Computed values

At the LDA level, the (100) surface of GeSiO4 (Pmn21) (4.1 Å film) shows an electron affinity (EA) of 7.01 eV.
At the LDA level, Ta₃Ti₃C₄N₂ (P4mm) shows a density of electronic states g(E) within roughly 0.4 eV on either side of the Fermi level of 0.358 states/eV per atom.
According to GGA-PBE, a sheet of TaSnS3Se (Pm) (2 layers) has a density of electronic states g(E) within roughly 0.2 eV on either side of the Fermi level of 0.389 states/eV per atom.
According to SevenNet-0 (machine-learned potential), the (001) facet of rubidium fluoride (Fm3̄m) (8.2 Å thick film) has a γ_surf of 0.15 J/m².